DFT results

According to PBEsol, YSbO4 [P21/c] has a formation enthalpy of -2.41 eV atom⁻¹.